MgIn2GeN4 [I-42m] / PET-OMAD-S (machine-learned potential) / C44: 88.02 GPa / VRH Poisson's ratio: 0.310 / isotropic aggregate VP: 6.136 km/s / aggregate shear-wave velocity VS: 3.219 km/s / Debye temperature from elastic constants: 449.1 K
Fe2CoGe [P4/mmm] / r2SCAN (remark: doubtful) / C44: 91.57 GPa / VRH Poisson's ratio: 0.289 / isotropic aggregate VP: 5.306 km/s / aggregate shear-wave velocity VS: 2.890 km/s / Debye temperature from elastic constants: 416.5 K